one lead atom on an unsupported 1T-TiS₂ monolayer with two sulfur vacancies, one on each side, at the closest possible distance, where the atom settles on the sheet by r2SCAN+rVV10 => Bader charge of Pb 0.51 e, Hirshfeld moment on Pb 0.03 μB, total spin magnetic moment 4 μB, closest Pb–S distance 2.78 Å, closest Pb–Ti distance 3.06 Å